Simulation summary

| compound | symmetry | method | heat of formation [eV per atom] |
|---|---|---|---|
| monoclinic MnFe<sub>6</sub>Ga<sub>3</sub> | P2<sub>1</sub>/m, No. 11 | r2SCAN | -0.05 |
| orthorhombic MnV<sub>2</sub>O<sub>5</sub> | Cmcm, No. 63 | r2SCAN+U | -2.37 |
| monoclinic Bi<sub>3</sub>O<sub>2</sub>S<sub>3</sub> | C2/m, No. 12 | r2SCAN+rVV10 | -0.84 |
| trigonal V<sub>4</sub>CrOs | P3m1, No. 156 | r2SCAN | -0.26 |